Computed values

When the product complex of the gas-phase ligand exchange WO2Cl2 + AlI3 → WO2ClI + AlClI2 (singlet) is calculated with ωB97M-V//ωB97X-D3(BJ) (remark: not checked against measurements), the enthalpy at 298 K relative to the separated reactants is -113.8 kJ/mol.

We ran r2SCAN-D4//ωB97X-D3(BJ) on an intermediate of the gas-phase reaction Hf(CH3O)(MeCp)2(CH3) + Si(NH2)4 → Hf(MeCp)2(CH3)(NH2) + Si(NH2)3(OCH3) (singlet, with both the old and the new bonds; second reactant: a molecular model of an amino group; surface modeled: silicon nitride) (remark: not checked against measurements) and found that its enthalpy at 298 K relative to the separated reactants is -4.0 kJ/mol.

We ran r2SCAN-D4//ωB97X-D3(BJ) on the reactant complex of the gas-phase reaction HCl + Si(NH2)3 → H + SiCl(NH2)3 (doublet; second reactant: a molecular model of a K centre, which is a threefold Si with an unpaired electron; surface modeled: silicon nitride) (remark: not checked against measurements) and found that its enthalpy at 298 K relative to the separated reactants is -38.4 kJ/mol.

We ran ωB97M-V//ωB97X-D3(BJ) on the reactant complex of the gas-phase ligand exchange Ir(MeCp)(chd) + AlH3 → IrH(chd) + AlH2(MeCp) (singlet; chd: 1,3-cyclohexadiene) (remark: not checked against measurements) and found that its enthalpy at 298 K relative to the separated reactants is -57.6 kJ/mol.